Calculated properties

At the DFT-PBEsol level, AlZnPt in F-43m, No. 216 shows a softest optical mode frequency at q = 0 (negative if unstable) of 178.5 1/cm.
According to DFT-PBEsol, Al4PN2Sb in Pmm2, No. 25 has a softest optical mode frequency at q = 0 (negative if unstable) of 50.64 1/cm.
At the MACE-MPA-0 (machine-learned potential) level, TaAlScKO6 in P4mm, No. 99 shows a softest optical mode frequency at q = 0 (negative if unstable) of -145.6 1/cm.
At the MACE-MPA-0 (machine-learned potential) level, L12 Ga3Sc shows a softest optical mode frequency at q = 0 (negative if unstable) of 113.7 1/cm.
According to PET-OMat-S (machine-learned potential), Pd2CaP2 in I4/mmm, No. 139 (+3% (001) biaxial strain, out-of-plane dimension fixed) has a softest optical mode frequency at q = 0 (negative if unstable) of 58.87 1/cm.
At the SevenNet-0 (machine-learned potential) level, Pb3Ca in Pm-3m, No. 221 shows a softest optical mode frequency at q = 0 (negative if unstable) of 35.85 1/cm.
At the DFT-PBEsol level, rutile-type ruthenium dioxide (under uniaxial strain of -0.5% in the [001] direction) shows a softest optical mode frequency at q = 0 (negative if unstable) of 177.5 1/cm.
According to EAM (force field), fct PtCo has a softest optical mode frequency at q = 0 (negative if unstable) of 171.5 1/cm.
At the DFT-PBE level, cubic SrF2 in Fm-3m (-0.5% biaxial strain in the (110) plane) shows a softest optical mode frequency at q = 0 (negative if unstable) of 195.2 1/cm and a relative permittivity εr (electronic contribution, averaged over directions) of 2.219. In the lab, unstrained SrF2 (fluorite, Fm-3m) shows an electronic permittivity of 2.07 (80 K).
According to MACE-MPA-0 (machine-learned potential), Sc2GeSnO7 in Cm, No. 8 has a softest optical mode frequency at q = 0 (negative if unstable) of 35.33 1/cm.
At the PET-OMAD-S+D3(BJ) (machine-learned potential) level, ZnCdSe2 in R3m, No. 160 shows a softest optical mode frequency at q = 0 (negative if unstable) of 37.97 1/cm.
At the PET-MAD-S 1.6 (machine-learned potential) level, ZnPb2S2Se in Cm, No. 8 shows a softest optical mode frequency at q = 0 (negative if unstable) of 38.27 1/cm.
According to MACE-MPA-0 (machine-learned potential), Cu2CN2 in I4/mmm, No. 139 (under biaxial strain of -2.25% in the (100) plane) has a softest optical mode frequency at q = 0 (negative if unstable) of -145.2 1/cm.
According to PBEsol+D3(BJ), magnesium tin nitride (MgSnN2) in P3m1, No. 156 has a softest optical mode frequency at q = 0 (negative if unstable) of 124.5 1/cm.
According to GFN1-xTB (tight binding), Ge3Si in P3m1, No. 156 has a softest optical mode frequency at q = 0 (negative if unstable) of 54.42 1/cm.
At the PET-OMat-S (machine-learned potential) level, CuPtGe2 in Pnnm, No. 58 shows a softest optical mode frequency at q = 0 (negative if unstable) of 46.83 1/cm.